DFT results

interface of Si0.9375Sn0.0625 with Si0.25Ge0.75, coherently strained to (001)-oriented Si0.25Ge0.75; HSE06+SOC; conduction band offset Ec(second layer) − Ec(first layer) 0.555 eV; valence band offset Ev(first layer) − Ev(second layer) -0.334 eV; calculated band gap Eg of the first layer 0.704 eV; calculated band gap Eg of the second layer 0.925 eV